Calculated properties

With PBEsol+SOC, we obtain for orthorhombic MgYAu2 intermetallic (No. 38) a calculated band gap of 0.00 eV.

With HSEsol, we obtain for tetragonal TiRuPtZn intermetallic (No. 119) (at the lattice parameters of TiCoPtZn) a calculated band gap of 0.00 eV.

With PBEsol, we obtain for orthorhombic H4Hg2N2BrCl (No. 25) (+1.2% equibiaxial strain in (001)) a calculated band gap of 2.29 eV.

With HSE06, we obtain for orthorhombic Ga5N2P2As (No. 20) a calculated band gap of 1.42 eV.

With HSE06, we obtain for InNbO4 (P2/c) (+1.6% uniaxial strain along [100]) a calculated band gap of 4.76 eV.

Calculations on tetragonal barium lanthanum oxide Ba2La2O5 (No. 123) (at the lattice parameters of Ba2Y2O5) with HSE06 yield a calculated band gap of 3.11 eV.

With HSEsol, we obtain for Sr2HfSe4 (I4/mmm) a calculated band gap of 0.79 eV.

Calculations on hexagonal hafnium cobalt selenide Hf6CoSe2 (No. 189) (uniaxial strain ∥ [1-100]: +0.8%) with HSE06 yield a calculated band gap of 0.00 eV.